compound  symmetry  case  theory  result
ReAuGa2  Pmma  -  PET-OMat-S (machine-learned potential)  shear modulus (VRH average) 31.13 GPa; polycrystalline Young's modulus (Hill) 86.54 GPa; Poisson's ratio (Hill) 0.390; longitudinal sound velocity vl (polycrystalline) 3.625 km/s; speed of sound (shear waves, polycrystal) 1.539 km/s; Debye temperature from elastic constants 203.4 K
CaUSi4  I-4m2  1 + 1 superlattice  PBEsol  net magnetization 0.34 μB per atom
Sr2MnZnO2SeS  P3m1  1 + 1 superlattice  WC  net magnetization 0.62 μB per atom
TiWMoCo  Imm2  -  MACE-MPA-0 (machine-learned potential)  E_form 0.00 eV atom⁻¹
ordered Hf0.5Ti0.5Cl3  P-31m  -  EV93  calculated energy gap 0.00 eV
CoCu3  I4/mmm  -  HSE06  density of states within about 0.4 eV of the Fermi energy 0.251 states/eV per atom; spin polarisation near the Fermi level -8.16 %; max. atomic spin moment ms 2.014 μB
BaCaCuZn4Ge3  Pmm2  1 + 1 superlattice  HSE06  cell volume per atom 20.2 Å^3/atom
ScInNb2O8  P21  2 + 2 superlattice  HSE06  density ρ 5.531 g/cc; average nearest-neighbor distance ⟨dNN⟩ 1.972 Å; cell length a 5.786 Å; length of lattice vector b 4.755 Å; unit-cell parameter c 10.34 Å; angle β between the conventional lattice vectors a and c 90.04 °
Bi2TaVO8  P2/c  2 + 2 superlattice  SevenNet-0 (machine-learned potential)  bulk modulus B 122 GPa
Sc4IrNi2Zn  R-3m  -  PBEsol  density of states within about 0.4 eV of the Fermi energy 0.657 states/eV per atom
Cu3Ru3Ir2  P-3m1  2 + 2 superlattice  r2SCAN  E_form 0.10 eV atom⁻¹
RbKBa2P2  P-4m2  1 + 1 superlattice  HSE06  calculated energy gap 1.61 eV